Simulation summary

1. monoclinic HfO$_2$ (10-1)/triclinic HfZrO$_4$ (101) [baddeleyite (-101)] interface: r2SCAN+rVV10 with HSE06 band edges valence offset (film less substrate) -0.000349 eV, conduction offset (film less substrate) 0.297 eV
2. Mo$_2$B (101)/cubic ZnS (110) Schottky contact: r2SCAN+rVV10 with HSE06 band edges (remark: this method failed a lab check: a barrier's change between two metals on one substrate) electron barrier 1.34 eV, hole barrier 2.06 eV
3. MgO (100)/CaCd$_2$Sb$_2$ (10-11) interface: r2SCAN+rVV10 work of separation 0.444 J/m², shortest distance across 2.36 Å, interface dipole -0.886 eV
4. HgIn (10-14)/Cu$_2$CdSiS$_4$ (010) interface: r2SCAN+rVV10 (remark: this method failed a lab check: work of separation) work of separation 0.495 J/m²
5. WS$_2$ (0001)/SnO (001) interface: r2SCAN+rVV10 with HSE06 band edges valence offset (film less substrate) -0.960 eV, conduction offset (film less substrate) 0.302 eV
6. Pna21 MgSiN2(010) on Cm AlGa3N4(010) [wurtzite (11-20)]: r2SCAN+rVV10 work of separation 4.29 J/m², shortest distance across 1.78 Å, interface dipole -0.719 eV
7. La$_4$Ti$_3$O$_{12}$ (10-14)/BaTe (100) interface: r2SCAN+rVV10 with HSE06 band edges valence offset (film less substrate) -2.38 eV, conduction offset (film less substrate) 0.0681 eV
8. MgS0.0625Te0.9375/Cd0.25Mg0.75Te on CdTe(001): HSE06 + SOC electron barrier from the first layer into the second -0.220 eV, hole barrier from the first layer into the second -0.165 eV, calculated first layer's gap 2.81 eV, calculated second layer's gap 2.43 eV
9. WTe2 on MoTe2: HSE06 with r2SCAN's spin-orbit shift calculated lower sheet's gap 1.37 eV, calculated upper sheet's gap 1.14 eV
10. Cmcm DyCl3(001) on P63/mmc InSe(0001): r2SCAN+rVV10 work of separation 0.175 J/m², shortest distance across 3.55 Å, interface dipole -0.0148 eV
11. Si0.09375Ge0.90625/Si0.71875Ge0.28125 on Si0.75Ge0.25(001): HSE06 + SOC electron barrier from the first layer into the second -0.272 eV, hole barrier from the first layer into the second 0.654 eV, calculated first layer's gap 0.634 eV, calculated second layer's gap 1.02 eV
12. CrO$_2$ (100)/CuSe$_2$ (101) interface, coincidence cell 2: r2SCAN+rVV10 work of separation 0.810 J/m², shortest distance across 1.97 Å, contact potential 1.20 eV
13. LaOBr (001)/Si (100) interface: r2SCAN+rVV10 work of separation 0.521 J/m², shortest distance across 2.57 Å, interface dipole -0.503 eV
14. BaF$_2$ (111)/YCuS$_2$ (101) interface, coincidence cell 3: r2SCAN+rVV10 with HSE06 band edges valence offset (film less substrate) -4.12 eV, conduction offset (film less substrate) 2.07 eV
15. P42/nmc ZrO2(100) on P4/nmm SnO(001): r2SCAN+rVV10 with HSE06 band edges valence offset (film less substrate) -2.92 eV, conduction offset (film less substrate) 2.53 eV
16. ScZrVOs$_3$ [P4mm, #99]: r2SCAN energy of formation -0.46 eV per atom